Computed values

GGA-PBEsol run on monoclinic Cr3WTi2C6 (C2/m) finished: density of states N(E) averaged over approximately EF ± 0.4 eV = 0.640 states/eV per atom, spin polarisation of the electronic states near the Fermi level = 27.96 %, largest local magnetic moment (spin contribution) = 0.966 μB
MACE-MPA-0 (machine-learned potential) run on monoclinic Fe4B3 (C2/c) finished: bulk modulus K = 223 GPa